Computed values

We ran DFT-r2SCAN on Cu at the Pt position in ZrPtSi (P63mc) (substitution level 1/12) and found that its lattice constant a is 4.208 Å, its lattice constant c is 6.677 Å, its mean distance from the doped site to its 7 nearest neighbours is 2.641 Å and its change in volume per atom is -0.772 %.
When Bi substituting for Fe in MnFe2Si (Fm-3m) (1 in 16) is calculated with DFT-PBEsol, the lattice constant a is 5.615 Å, the mean distance from the doped site to its 8 nearest neighbours is 2.613 Å and the change in volume per atom is 5.280 %.
When Ag at the Mg position (site 1 of 2) in Mg2CoWO6 (R3) (substitution level 1/8) is calculated with DFT-r2SCAN, the lattice constant a is 5.166 Å, the lattice constant c is 13.83 Å, the mean distance from the doped site to its 6 nearest neighbours is 2.515 Å and the change in volume per atom is 1.319 %.
We ran DFT-r2SCAN on Ag at the Si position in B20 cobalt monosilicide (P213) (3.12% Ag doping) and found that its lattice constant a is 4.405 Å, its mean distance from the doped site to its 13 nearest neighbours is 2.602 Å and its change in volume per atom is 1.489 %.